Computed values

Within rev-vdW-DF2//r2SCAN+rVV10, the etch step *MoO2Cl + *Cl → MoO2Cl2(g) (the Mo is an adatom, and takes Cl from the terrace) on Mo(110) + 3.6 Cl nm⁻² (terrace) (1.12 nm² cell) (remark: not checked against measurements) is found to have an energy change of reaction through to fully separated products of 5.30 eV, a reaction energy excluding product desorption of 0.50 eV, an E_des(product) of 4.79 eV, a ΔE_r to the lowest-energy adsorbed product found of 0.36 eV and a desorption energy of the gas-phase product from its most stable adsorbed configuration found of 4.93 eV.

The reaction Si-N + H2O → Si-OH + H-N of one molecule with one Si-N bond in SiN:H (Si-rich, amorphous, H content 13 at.%, model Si52N56H16) (at one 1.78 Å bond picked for a low transition state, with the attacked Si bonded to 3 N and 1 Si, and the leaving N to 3 Si at angles of 103° and 113° to the bond) was studied in r2SCAN on r2SCAN+rVV10 geometries (remark: the same calculation in r2SCAN+rVV10 missed its lab check on reaction energies; the glass is a bond-switching model), where its overall reaction energy from the free gas molecule and guest-free glass to the product (negative if downhill) equals -0.75 eV.